First-principles data

Crystal; Space group; System; Method; Remark; Result
the gas-phase dissociative ionization e⁻ + IrF3(OH) → IrF3⁺ + OH + 2 e⁻; -; -; CCSD(T)//ωB97X-D3(BJ); "not checked against measurements; includes a large, rough spin-orbit shift; a ground state's spin is unsure"; thermochemical reaction threshold ΔE(0 K) 14.05 eV
Se-site SH substitutional in a freestanding trigonal-prismatic (2H) WSe2 monolayer; -; -; rev-vdW-DF2; not checked against measurements; formation energy when neutral (from α-S, H2 gas and solid Se) 0.91 eV
Al at the Σ7 (111) twist grain boundary in fcc Cu; -; 0.86 solute atoms per nm²; PBEsol; the same calculation in r2SCAN missed its lab check; E_seg at the most stable site (reference: most stable site in bulk Cu, negative = bound) -0.08 eV
bare Mo(110) versus amorphous SiO2 with 4.1 OH per nm²; -; "initial uptake of tricarbonyl(cycloheptatriene)molybdenum after the inhibitor butanal (100 Pa; a full layer wherever it stays), precursor at 10 Pa"; transition-state theory on r²SCAN+rVV10 (no better than guessing on published processes); "this method missed its lab check on sticking probabilities; first steps on ideal surfaces, not a film's selectivity; one patch of a glass that a learned potential made; the limits are for a further step that takes 1 s or no time; the slab has a lower form; this approach missed its lab check on selectivity; uptake on Mo(110) may be too low; uptake on SiO2 may be too low"; "lower bound on the uptake rate on Mo(110) relative to that on SiO2 at 250 °C, as log10 -35.6; lower bound on the uptake rate on Mo(110) relative to that on SiO2 at 350 °C, as log10 -30.3; orders of magnitude by which uptake on Mo(110) is faster than on SiO2 at 250 °C, upper limit -32.9; orders of magnitude by which uptake on Mo(110) is faster than on SiO2 at 350 °C, upper limit -26.0"
clean (111) surface of iridium; -; "C atom (in C9H15Pt; bonded to H, 2 C and Pt; one of 2 alike) of the adsorbed product of the step Pt(MeCp)Me3 → C9H15Pt* + H* (Pt(MeCp)Me3 dissociates at a C-H bond of the ring's methyl), coverage 0.98 per nm²"; PBEsol ΔSCF on r²SCAN+rVV10 geometries; "not checked against measurements; the product may have lower forms"; core-level C 1s binding-energy shift (relative to C bonded to H, 2 C and Pt in gaseous Pt(MeCp)Me3, 1.43, 1.43 and 2.33 Å from its heavy neighbours, after adding the adsorbate-free surface's work function) 0.30 eV
SiBr2Cl2(ads) → SiBrCl2(ads) + Br(ads) on Si-terminated TaSi2(10-12); -; -; optB88-vdW//rev-vdW-DF2; not checked against measurements; reaction energy E_rxn, non-interacting separate adsorbates -1.18 eV
gas-phase reaction [SnBr2]2 → 2 SnBr2; -; -; ωB97M-V//PBE0-D3(BJ); -; "enthalpy change of dissociation at 298 K 105.8 kJ/mol; Gibbs free energy change of the reaction at 298 K and 1 bar 54 kJ/mol; Gibbs free energy change of the reaction at 500 K and 1 bar 15 kJ/mol; Gibbs free energy change of the reaction at 700 K and 1 bar -24 kJ/mol"
aqueous half-reaction [IrCl(H2O)5]³⁺ + e⁻ ⇌ [IrCl(H2O)5]²⁺; -; -; ωB97M-V/SMD//B3LYP-D4 with 12 explicit outer waters; the method's mean absolute error on like measurements is 0.19 V; standard reduction potential E° versus the standard hydrogen electrode 2.07 V
F in place of one Mo atom 4.4 Å below the Mo(110) surface; -; F relaxes off the site; RPBE on rescaled rev-vdW-DF2 geometries; the same calculation in rev-vdW-DF2 missed its lab check on pure metals; energy to replace one molybdenum atom with fluorine, referred to gaseous HF less half a molecule of H2 and to solid molybdenum 4.04 eV
elementary step TiF* → Ti* + F* on the Al-terminated (110) surface of γ-phase TiAl; -; -; rev-vdW-DF2; -; "length of the breaking Ti-F bond in the transition state 3.19 Å; ν_imag of the transition state (magnitude, slab frozen) 153 cm-1; q_ads(TS), net Bader charge -0.46 e; zero-point vibrational energy correction to the forward reaction barrier -0.02 eV"
one adsorbed Pt atom on an Co(0001) substrate; -; -; transition-state theory on RPBE; "the same calculation in r2SCAN+rVV10 missed its lab check on barriers; only a scale, as the barrier is under 3 kT"; adatom hop rate per path along the easy diffusion direction at 400 °C 1.3e+11 s⁻¹
capture of a free electron by vapor-phase WCl2(NH2) with dissociation to WCl2⁻ + NH2; -; -; PBE0-D3(BJ)//ωB97X-D3(BJ); "not checked against measurements; a ground state's spin is unsure"; thermochemical reaction threshold ΔE(0 K) 2.45 eV
hydrogen-passivated Si0.5Ge0.5(100)-2×1 surface with a single H bonded to every dimer atom; -; etch step (*Si)2(*SiH)Ge(OH) + H2O(g) → (*Si)(*SiH)Ge(OH)2 + *SiH (H2O breaking the Ge-Si back bond), at the Ge that starts bonded to O at 1.81, Si at 2.40, Si at 2.42 and Si at 2.46 Å, whose 2.42 Å bond breaks, 1.22 nm² cell; HSE06-D3(BJ)//r²SCAN+rVV10 with a ωB97M-V cluster correction; "r2SCAN+rVV10 missed its lab check on barriers; one random arrangement of the alloy"; "E(TS) − E(adsorbed reactants) 1.93 eV; saddle-point energy relative to the separated-reactant asymptote 1.44 eV; activation energy of the reverse reaction 1.15 eV"
aqueous equilibrium [TaO(OH)3(H2O)2] + H3P2O7⁻ + H⁺ ⇌ [Ta(H2P2O7)(OH)3(H2O)] + 2 H2O; -; ligand, in any protonation state: pyrophosphate; DLPNO-CCSD(T)/CBS//B3LYP-D4 plus ωB97M-V/SMD solvation with no outer waters and a literature proton hydration energy; not checked against measurements, and ωB97M-V/SMD's mean absolute error on binding constants is 8.1 log units; log K at 25 °C 12.7
bixbyite diindium trioxide; -; Pd incorporated on the In sublattice, on the 8a site with 6 O neighbours at a mean 2.18 Å; r2SCAN; the spin is unsure; "number of unpaired electrons in the +1 charge state 0.0; number of unpaired electrons in the 0 charge state 1"
porous low-k organosilicate glass (SiCOH) with two methyl groups per three Si atoms (simulated as Si27C18O45H54); -; reaction Si-CH3 + HCl → Si-Cl + CH4 of one molecule with one Si-CH3 bond, at one 1.84 Å bond picked as typical, with the attacked Si bonded to 3 O and 1 C, and the leaving C to 3 H and 1 Si at angles of 111°, 111° and 112° to the bond, with the molecule beside it, before it reacts; r²SCAN+rVV10; the glass is a bond-switching model; "Bader charge on Si at the site of attack 3.17 e; Bader charge q(C) of the leaving atom -0.77 e; net Bader charge on the reacting molecule's Cl -0.40 e; atoms-in-molecules (AIM) net charge of the transferred hydrogen 0.38 e"
CH2CCHCCH2 adsorbed on Al-terminated θ-CuAl2(001); -; -; rev-vdW-DF2; -; "Bader charge on the adsorbate (net) -3.15 e; adsorbate-induced work function change, one adsorbate per 1.46 nm² 0.07 eV; harmonic ν_max of the adsorbate 2959 cm-1"
isolated slab with 8 metal-atom layers built from bulk ferroelectric Pca21 Hf0.5Zr0.5O2 in the (011) orientation; -; polar axis c, Hf and Zr in alternate planes, with 3 H2O taken up on each face per 37 Å² cell; r²SCAN+rVV10; not checked against measurements; "average cation Bader charge in cation layer 1 (counted from the positive polar surface) 2.67 e; average cation Bader charge in cation layer 2 (counted from the positive polar surface) 2.67 e; average cation Bader charge in cation layer 3 (counted from the positive polar surface) 2.67 e; average cation Bader charge in cation layer 4 (counted from the positive polar surface) 2.67 e; average cation Bader charge in cation layer 5 (counted from the positive polar surface) 2.67 e; average cation Bader charge in cation layer 6 (counted from the positive polar surface) 2.67 e"
β-ZrF4(100); -; reaction Zr* + 4 F* + 3 NH3(g) → Zr vacancy + ZrF(NH2)3(g) + 3 HF(g) at a top Zr atom (originally bonded to 6 F), 1.54 nm² cell; ωB97M-V//r²SCAN+rVV10; r2SCAN+rVV10 missed its lab check on which materials etch; net reaction energy per atom removed 7.24 eV
MoO(OH)Cl2 adsorbed on Mo/N-terminated β-Mo2N(001); -; -; optB88-vdW//rev-vdW-DF2; the same calculation in rev-vdW-DF2 missed its lab check; E_form using solid Mo and HCl, H2O and H2 gases as references -6.13 eV
gaseous bis(tert-butylamino)silane (SiH2(NHtBu)2); -; "C atom (bonded to 3 H and C; one of 6 alike), isolated molecule"; r²SCAN ΔSCF on r²SCAN+rVV10 geometries; -; "C 1s binding energy (referenced to the vacuum level, calibrated to one measured line) 290.15 eV; C 1s binding energy shift relative to C bonded to 4 H in gas-phase CH4 -0.69 eV; initial-state term of ΔE_B(C 1s) relative to C attached to 4 H in CH4 gas 0.16 eV; final-state contribution to the C 1s core-level shift relative to C bonded to 4 H in gas-phase CH4 -0.85 eV"
bare tungsten(110); -; "reaction HfCl4 → HfCl3* + Cl* at a full inhibitor layer of (dimethylamino)trimethylsilane (bound by SiMe3(NMe2) → SiC5H14N* + ½ H2; 2.0 per nm²), 1.48 nm² cell, gas at 10 Pa"; transition-state theory on optB88-vdW//r²SCAN+rVV10; "not checked against measurements; from a constrained structure, not a true saddle; the inhibitors move aside, over an unknown barrier; the rate leaves out the wait in a deeper state, so may be far too fast; the top may be a constrained point on the way into the layer; with estimated vibrations"; log10 of the rate constant from the adsorbed state in s⁻¹ at 250 °C 7.1
amorphous Ga-Zn-O with Ga:Zn = 1:5; -; Zn atom (bonded to 4 O at 1.91 to 2.02 Å) (the 2nd highest in coupling of 3 such), defect-free, quenched sample 1; HSE06 on r²SCAN geometries; "such values missed their lab check; a learned potential made the glass"; ⁶⁷Zn C_Q 24.1 MHz
amorphous Ga-Zn-O with Ga:Zn = 5:1; -; "Ga atom (bonded to 4 O; 3.57 Å from the defect) at interstitial H (charge -1; as H on metal; nearest metals Ga at 1.6 Å, Ga at 2.1 Å, Ga at 3.0 Å, Ga at 3.1 Å and Zn at 3.3 Å)"; HSE06 on r²SCAN geometries; "such values missed their lab check; a learned potential made the glass; usually not the lowest form at this charge; includes a lasting rearrangement of the glass"; quadrupole interaction constant C_Q of the ⁷¹Ga nucleus 15.6 MHz
one Ne atom on free-standing monolayer h-BN with a ten-atom hole (two fused rings) whose 8 rim atoms each carry one H; -; the relaxed defect's two sides differ, and one is called the upper; r²SCAN+rVV10; r2SCAN+rVV10 missed its lab check on the few such cases measured; "energy at the top of the permeation barrier, measured from the gas-phase level 0.021 eV; adsorption energy (in its physisorption well on the upper side, negative if bound) -0.065 eV; barrier to pass through the sheet from its physisorption well on the upper side 0.087 eV"
HCl adsorption on the bare tetragonal-phase SrTiO3(001) slab, SrO termination; -; coverage 0.83 per nm², intact; r²SCAN+rVV10; "the real surface's reconstruction is left out; at best metastable, as a reacted form is lower in r2SCAN+rVV10"; "Bader charge on the adsorbate (net, positive for electron loss) -0.04 e; VL shift upon adsorption -0.21 eV"
O vacancy near the interface between amorphous HfO2 and monolayer WS2, HfO2 on top; -; 5.2 Å into the amorphous HfO2 from interface 1, at a site bonded to 4 Hf; HISS; "one site in one model; includes a wider rearrangement of the stack; not converged with the cell's size; a lower structure may be missing; the same calculation in HSE06 missed its lab check"; effective correlation energy U for defect charge q = +1 -1.74 eV
O vacancy near the interface of nitrided SiO2 on Si(001); -; 0.2 Å into the amorphous SiO2 from interface 1, total charge 0, reaction: Si-Si + H2 → Si-H + H-Si; r²SCAN+rVV10 + transition-state theory with a kT/h prefactor; "one path at one site in one model; an end point may not be fully relaxed; not checked against measurements"; "order of magnitude, log10(k/s⁻¹), of the forward rate with zero-point vibrational energy correction at 125 °C -4.2; order of magnitude, log10(k/s⁻¹), of the forward rate with zero-point vibrational energy correction at 400 °C 3.0; log10 of the ZPE-corrected reverse rate constant in s⁻¹ at 125 °C -7.3; log10 of the ZPE-corrected reverse rate constant in s⁻¹ at 400 °C 1.2"
α-AlF3(01-12) with one extra AlF3 formula unit; -; "ligand transfer F* + BCl3 → Cl* + BFCl2, which hands Cl to the added Al atom (originally bonded to 5 F; already with 2 Cl in place of as many F), 1.92 nm² cell"; r²SCAN+rVV10; "this method missed its lab check on barriers; a higher saddle may lie on the way; other bonds change too; the barrier may be largely the molecule's release from another site"; reverse activation energy from the adsorbed products 0.43 eV
interstitial Mg in amorphous Ta50Si20N30; -; relaxed from the largest voids, mean over sites; RPBE on r²SCAN geometries; "the same calculation in r2SCAN missed its lab check; a learned potential made the glass; other atoms move most in some hops; single hops understate the barrier to diffusion"; "lowest single-hop migration barrier 1.35 eV; saddle-point energy of the lowest-barrier hop relative to bulk Mg 2.23 eV"
N_O defect in a-In-Ga-Zn-O with a cation ratio of In:Ga:Zn = 3:2:1; -; at an O site originally bonded to Ga at 1.85 Å, Ga at 1.88 Å, In at 2.20 Å, Fermi level at the conduction band minimum, against ½N2 and ½O2; HISS; "a learned potential made the glass; not checked against measurements, and a related check on crystals missed; a single hole may be bound too weakly; one site in one model"; formation energy in charge state 0 4.61 eV
quartz (silicon(IV) oxide); P3221, #154; Pd incorporated on the Si sublattice; HSE06; -; "nearest-neighbour Pd–O distance, charge state +1 1.82 Å; off-center displacement of Pd (charge state +1) 0.15 Å; nearest-neighbour Pd–O distance, charge state 0 1.86 Å; off-center displacement of Pd (charge state 0) 0.23 Å; nearest-neighbour Pd–O distance, charge state -1 1.91 Å; off-center displacement of Pd (charge state -1) 0.56 Å"